HSE06+D3(BJ) run on O vacancy near the interface of amorphous HfO2 on monolayer WSe2, distance to interface 2 = 3.5 Å, in a-HfO2, Hf coordination number 4 (remark: one site in one model; a metastable level; not converged with the cell's size; this method missed its lab check) finished: Fermi level at the +1/0 charge-state crossover, relative to the monolayer WSe2 VBM = 1.65 eV, transition level below conduction band of monolayer WSe2 (+1/0) = 0.09 eV, defect level (+1/0) above EV of a-HfO2 = 3.95 eV, (+1/0) charge transition level below the CBM of amorphous HfO2 = 1.60 eV